Calculated properties

tetragonal V₂NiSi₂ [P4/mbm]; r2SCAN; ρ(300 K): 101 μΩ cm
LaAu4ZnIn [I-4m2]; PBEsol; ρ(300 K): 23 μΩ cm
Ti2WCu6 [P6/mmm]; PBEsol; ρ(300 K): 17 μΩ cm
Ta3Nb [Cmcm]; r2SCAN; ρ(300 K): 21 μΩ cm
cubic MgCuNiAl [F-43m]; r2SCAN; ρ(300 K): 5 μΩ cm
CrB-type ScGa; PBEsol; ρ(300 K): 31 μΩ cm
orthorhombic Zn₃Cu [Pmmm]; PBEsol; ρ(300 K): 5 μΩ cm
hexagonal Ca₂PdAgP₂ [P-6m2]; r2SCAN; ρ(300 K): 17 μΩ cm